formula  symmetry  method  result
LiFeF6  P42nm  r2SCAN+U  computed band gap 2.23 eV
C12H12N6O8  P21/c  r2SCAN+rVV10 shifted to the HSE06 gap  refractive index at 589 nm (at 45° from a) 1.56; refractive index at 589 nm (at 36° from c) 1.93; refractive index at 589 nm (along b) 2.04